Relaxed structures from a DFT study of atomic N adsorbed on bare rutile GeO2(110)

They can include metastable forms and reference structures, such as a clean host or a free molecule. Learned potentials proposed many of the starting structures, and made any amorphous part.

A slab (Ge48NO96, net moment 1 μB), relaxed in r2SCAN+rVV10 with the first 72 atoms held:
145
Lattice="10.6193 0 0 3.3333 10.0826 0 0 0 29" pbc="T T F"
O 6.471 0.84 5
O 8.796 2.521 5
O 11.121 4.201 5
O 2.828 5.881 5
O 5.153 7.562 5
O 7.479 9.242 5
Ge 5.308 0 6.067
Ge 7.633 1.681 6.067
Ge 9.959 3.361 6.067
Ge 12.284 5.041 6.067
Ge 3.99 6.722 6.067
Ge 6.316 8.402 6.067
O 8.778 0.096 6.162
O 4.163 1.584 6.163
O 11.103 1.776 6.162
O 6.489 3.264 6.163
O 2.809 3.457 6.162
O 8.814 4.944 6.163
O 5.135 5.137 6.162
O 11.139 6.625 6.163
O 7.46 6.818 6.162
O 2.846 8.305 6.163
O 9.786 8.498 6.162
O 5.171 9.986 6.163
Ge 10.618 0 6.459
Ge 2.324 1.68 6.459
Ge 4.649 3.361 6.459
Ge 6.975 5.041 6.459
Ge 9.3 6.722 6.459
Ge 11.626 8.402 6.459
O 6.47 0.84 7.44
O 8.796 2.52 7.44
O 11.121 4.2 7.44
O 2.827 5.881 7.44
O 5.153 7.561 7.44
O 7.478 9.242 7.44
O 10.617 0 8.256
O 2.323 1.68 8.256
O 4.649 3.361 8.256
O 6.974 5.041 8.256
O 9.299 6.722 8.256
O 11.625 8.402 8.256
Ge 6.47 0.84 9.282
Ge 8.795 2.52 9.282
Ge 11.121 4.2 9.282
Ge 2.827 5.881 9.282
Ge 5.152 7.561 9.282
Ge 7.478 9.242 9.282
O 8.347 0.692 9.391
O 4.593 0.988 9.39
O 10.672 2.372 9.391
O 6.918 2.668 9.39
O 2.378 4.053 9.391
O 9.244 4.349 9.39
O 4.704 5.733 9.391
O 11.569 6.029 9.39
O 7.029 7.413 9.391
O 3.276 7.71 9.39
O 9.355 9.094 9.391
O 5.601 9.39 9.39
Ge 1.161 0.84 9.512
Ge 3.486 2.52 9.512
Ge 5.811 4.201 9.512
Ge 8.137 5.881 9.512
Ge 10.462 7.562 9.512
Ge 12.788 9.242 9.512
O 10.617 -0.001 10.677
O 2.323 1.68 10.677
O 4.649 3.36 10.677
O 6.974 5.041 10.677
O 9.3 6.721 10.677
O 11.625 8.402 10.677
O 6.454 0.852 11.248
O 8.793 2.559 11.249
O 2.792 5.896 11.249
O 5.146 7.581 11.248
O 11.105 4.223 11.275
O 7.464 9.262 11.255
Ge 5.295 0.014 12.422
Ge 7.633 1.689 12.39
Ge 3.981 6.724 12.39
Ge 6.306 8.417 12.422
O 8.738 0.157 12.473
O 11.066 1.835 12.519
Ge 9.969 3.383 12.472
O 2.765 3.51 12.519
Ge 12.259 5.038 12.471
O 5.089 5.194 12.473
O 7.42 6.886 12.511
O 9.733 8.557 12.511
Ge 10.606 0.02 12.645
O 4.188 1.543 12.569
O 6.512 3.218 12.56
Ge 4.632 3.377 12.646
O 8.832 4.916 12.577
Ge 6.951 5.055 12.605
O 11.16 6.599 12.577
Ge 9.286 6.74 12.625
O 2.881 8.269 12.56
Ge 11.619 8.428 12.605
O 5.201 9.948 12.569
Ge 2.308 1.7 12.656
O 8.795 2.451 13.642
O 2.893 5.86 13.641
O 6.469 0.819 13.672
O 11.125 4.195 13.745
O 5.172 7.556 13.672
O 7.482 9.236 13.683
O 6.834 5.133 14.434
O 11.581 8.562 14.434
O 10.577 0.079 14.498
O 2.279 1.741 14.511
O 4.585 3.423 14.498
O 9.236 6.808 14.521
Ge 8.744 2.528 15.43
O 9.082 4.307 15.404
Ge 2.836 5.933 15.43
O 11.659 6.17 15.403
Ge 6.439 0.843 15.471
Ge 5.16 7.591 15.471
Ge 7.463 9.263 15.479
O 6.897 2.631 15.7
Ge 10.997 4.372 15.702
Ge 8.052 5.812 15.697
Ge 10.553 7.62 15.697
O 3.318 7.718 15.699
O 8.265 0.767 15.815
O 4.616 0.943 15.761
O 4.658 5.835 15.816
O 7.031 7.475 15.842
O 9.296 9.111 15.842
O 5.637 9.354 15.761
Ge 1.102 0.938 15.876
O 10.532 2.504 15.868
Ge 3.411 2.607 15.876
O 2.297 4.227 15.867
Ge 5.757 4.207 15.865
Ge 12.799 9.296 15.865
O 10.618 0.029 16.946
O 2.286 1.731 16.946
O 4.62 3.369 16.946
O 6.974 5.035 16.89
O 9.559 6.36 16.926
O 11.63 8.399 16.89
N 10.354 5.267 17.383

A slab (Ge48NO96, net moment 1 μB), relaxed in r2SCAN+rVV10 with the first 72 atoms held:
145
Lattice="10.6193 0 0 3.3333 10.0826 0 0 0 29" pbc="T T F"
O 6.471 0.84 5
O 8.796 2.521 5
O 11.121 4.201 5
O 2.828 5.881 5
O 5.153 7.562 5
O 7.479 9.242 5
Ge 5.308 0 6.067
Ge 7.633 1.681 6.067
Ge 9.959 3.361 6.067
Ge 12.284 5.041 6.067
Ge 3.99 6.722 6.067
Ge 6.316 8.402 6.067
O 8.778 0.096 6.162
O 4.163 1.584 6.163
O 11.103 1.776 6.162
O 6.489 3.264 6.163
O 2.809 3.457 6.162
O 8.814 4.944 6.163
O 5.135 5.137 6.162
O 11.139 6.625 6.163
O 7.46 6.818 6.162
O 2.846 8.305 6.163
O 9.786 8.498 6.162
O 5.171 9.986 6.163
Ge 10.618 0 6.459
Ge 2.324 1.68 6.459
Ge 4.649 3.361 6.459
Ge 6.975 5.041 6.459
Ge 9.3 6.722 6.459
Ge 11.626 8.402 6.459
O 6.47 0.84 7.44
O 8.796 2.52 7.44
O 11.121 4.2 7.44
O 2.827 5.881 7.44
O 5.153 7.561 7.44
O 7.478 9.242 7.44
O 10.617 0 8.256
O 2.323 1.68 8.256
O 4.649 3.361 8.256
O 6.974 5.041 8.256
O 9.299 6.722 8.256
O 11.625 8.402 8.256
Ge 6.47 0.84 9.282
Ge 8.795 2.52 9.282
Ge 11.121 4.2 9.282
Ge 2.827 5.881 9.282
Ge 5.152 7.561 9.282
Ge 7.478 9.242 9.282
O 8.347 0.692 9.391
O 4.593 0.988 9.39
O 10.672 2.372 9.391
O 6.918 2.668 9.39
O 2.378 4.053 9.391
O 9.244 4.349 9.39
O 4.704 5.733 9.391
O 11.569 6.029 9.39
O 7.029 7.413 9.391
O 3.276 7.71 9.39
O 9.355 9.094 9.391
O 5.601 9.39 9.39
Ge 1.161 0.84 9.512
Ge 3.486 2.52 9.512
Ge 5.811 4.201 9.512
Ge 8.137 5.881 9.512
Ge 10.462 7.562 9.512
Ge 12.788 9.242 9.512
O 10.617 -0.001 10.677
O 2.323 1.68 10.677
O 4.649 3.36 10.677
O 6.974 5.041 10.677
O 9.3 6.721 10.677
O 11.625 8.402 10.677
O 6.477 0.834 11.261
O 8.798 2.517 11.259
O 11.124 4.192 11.261
O 2.824 5.888 11.26
O 5.151 7.564 11.259
O 7.472 9.247 11.26
Ge 5.308 0 12.424
Ge 7.63 1.684 12.422
Ge 9.955 3.364 12.422
Ge 12.283 5.041 12.424
Ge 3.993 6.716 12.422
Ge 6.319 8.397 12.421
O 4.204 1.535 12.54
O 2.776 3.511 12.542
O 11.172 6.571 12.54
O 9.745 8.546 12.542
O 8.751 0.147 12.566
Ge 2.33 1.684 12.605
O 11.063 1.817 12.566
O 6.525 3.214 12.55
Ge 4.651 3.361 12.649
O 8.85 4.894 12.55
Ge 6.974 5.04 12.647
O 5.098 5.187 12.551
Ge 9.298 6.72 12.649
O 7.424 6.868 12.551
O 2.885 8.262 12.563
Ge 11.619 8.397 12.606
O 5.199 9.934 12.563
Ge 3.332 10.08 12.622
O 6.475 0.836 13.689
O 8.796 2.52 13.685
O 11.122 4.195 13.689
O 2.825 5.888 13.689
O 5.151 7.563 13.684
O 7.472 9.246 13.689
O 2.351 1.696 14.454
O 4.656 3.364 14.508
O 6.975 5.039 14.504
O 9.294 6.715 14.508
O 11.601 8.38 14.455
O 3.336 10.075 14.571
Ge 6.472 0.833 15.489
Ge 8.796 2.519 15.48
Ge 11.126 4.197 15.489
Ge 2.822 5.885 15.489
Ge 5.153 7.561 15.477
Ge 7.476 9.248 15.489
Ge 1.25 0.903 15.723
Ge 12.7 9.177 15.723
O 8.341 0.72 15.77
O 4.63 0.942 15.785
O 10.647 2.387 15.77
O 6.968 2.6 15.797
O 2.347 4.101 15.781
O 9.293 4.28 15.797
O 4.655 5.8 15.793
O 11.601 5.98 15.785
O 6.981 7.481 15.793
O 3.304 7.694 15.783
O 9.318 9.139 15.782
O 5.607 9.358 15.783
Ge 3.524 2.547 15.889
Ge 5.821 4.207 15.879
Ge 8.128 5.874 15.879
Ge 10.424 7.534 15.889
O 2.324 1.683 16.911
O 11.622 8.402 16.912
O 4.668 3.375 16.965
O 6.973 5.042 16.952
O 9.279 6.707 16.965
O 3.347 10.06 17.048
N 10.165 0.625 18.089

A slab (Ge48NO96, net moment 1 μB), relaxed in r2SCAN+rVV10 with the first 72 atoms held:
145
Lattice="10.6193 0 0 3.3333 10.0826 0 0 0 29" pbc="T T F"
O 6.471 0.84 5
O 8.796 2.521 5
O 11.121 4.201 5
O 2.828 5.881 5
O 5.153 7.562 5
O 7.479 9.242 5
Ge 5.308 0 6.067
Ge 7.633 1.681 6.067
Ge 9.959 3.361 6.067
Ge 12.284 5.041 6.067
Ge 3.99 6.722 6.067
Ge 6.316 8.402 6.067
O 8.778 0.096 6.162
O 4.163 1.584 6.163
O 11.103 1.776 6.162
O 6.489 3.264 6.163
O 2.809 3.457 6.162
O 8.814 4.944 6.163
O 5.135 5.137 6.162
O 11.139 6.625 6.163
O 7.46 6.818 6.162
O 2.846 8.305 6.163
O 9.786 8.498 6.162
O 5.171 9.986 6.163
Ge 10.618 0 6.459
Ge 2.324 1.68 6.459
Ge 4.649 3.361 6.459
Ge 6.975 5.041 6.459
Ge 9.3 6.722 6.459
Ge 11.626 8.402 6.459
O 6.47 0.84 7.44
O 8.796 2.52 7.44
O 11.121 4.2 7.44
O 2.827 5.881 7.44
O 5.153 7.561 7.44
O 7.478 9.242 7.44
O 10.617 0 8.256
O 2.323 1.68 8.256
O 4.649 3.361 8.256
O 6.974 5.041 8.256
O 9.299 6.722 8.256
O 11.625 8.402 8.256
Ge 6.47 0.84 9.282
Ge 8.795 2.52 9.282
Ge 11.121 4.2 9.282
Ge 2.827 5.881 9.282
Ge 5.152 7.561 9.282
Ge 7.478 9.242 9.282
O 8.347 0.692 9.391
O 4.593 0.988 9.39
O 10.672 2.372 9.391
O 6.918 2.668 9.39
O 2.378 4.053 9.391
O 9.244 4.349 9.39
O 4.704 5.733 9.391
O 11.569 6.029 9.39
O 7.029 7.413 9.391
O 3.276 7.71 9.39
O 9.355 9.094 9.391
O 5.601 9.39 9.39
Ge 1.161 0.84 9.512
Ge 3.486 2.52 9.512
Ge 5.811 4.201 9.512
Ge 8.137 5.881 9.512
Ge 10.462 7.562 9.512
Ge 12.788 9.242 9.512
O 10.617 -0.001 10.677
O 2.323 1.68 10.677
O 4.649 3.36 10.677
O 6.974 5.041 10.677
O 9.3 6.721 10.677
O 11.625 8.402 10.677
O 6.472 0.841 11.252
O 8.803 2.515 11.254
O 11.124 4.195 11.261
O 2.83 5.871 11.253
O 5.151 7.56 11.251
O 7.479 9.24 11.252
Ge 5.31 -0.001 12.415
Ge 7.635 1.68 12.414
Ge 9.963 3.36 12.433
Ge 12.281 5.035 12.431
Ge 3.989 6.719 12.413
Ge 6.314 8.399 12.415
O 4.203 1.53 12.537
O 6.526 3.213 12.536
O 8.848 4.887 12.527
O 11.183 6.574 12.526
O 7.417 6.866 12.533
O 2.882 8.253 12.536
O 9.753 8.554 12.533
O 5.209 9.931 12.537
O 8.741 0.143 12.55
Ge 2.326 1.675 12.647
O 11.068 1.823 12.556
Ge 4.653 3.357 12.649
O 2.776 3.504 12.556
Ge 6.977 5.038 12.639
O 5.101 5.187 12.55
Ge 9.302 6.717 12.6
Ge 11.627 8.399 12.637
Ge 3.332 10.077 12.65
O 6.469 0.832 13.683
O 8.777 2.529 13.675
O 11.11 4.215 13.704
O 2.824 5.899 13.673
O 5.16 7.559 13.682
O 7.484 9.234 13.678
O 2.343 1.653 14.49
O 4.679 3.346 14.493
O 6.993 5.038 14.494
O 9.305 6.713 14.455
O 11.62 8.383 14.492
O 3.334 10.048 14.494
Ge 6.467 0.837 15.483
Ge 8.794 2.502 15.47
Ge 11.15 4.157 15.534
Ge 2.844 5.878 15.466
Ge 5.155 7.564 15.482
Ge 7.466 9.256 15.471
O 10.632 2.374 15.677
O 2.388 4.092 15.682
O 8.309 0.728 15.773
O 4.619 0.938 15.781
Ge 3.491 2.519 15.845
O 6.956 2.608 15.794
O 9.299 4.279 15.844
O 4.68 5.78 15.772
Ge 8.136 5.859 15.804
O 11.617 5.956 15.84
O 7.01 7.481 15.832
Ge 10.481 7.554 15.8
O 3.319 7.654 15.792
O 9.296 9.131 15.831
O 5.639 9.35 15.781
Ge 1.155 0.836 15.852
Ge 5.81 4.19 15.881
Ge 12.796 9.238 15.88
O 0.001 0.001 16.944
O 2.285 1.733 16.93
O 4.639 3.358 16.943
O 6.989 5.049 16.939
O 11.61 8.386 16.937
N 11.378 3.817 17.956
O 1.519 4.393 18.572
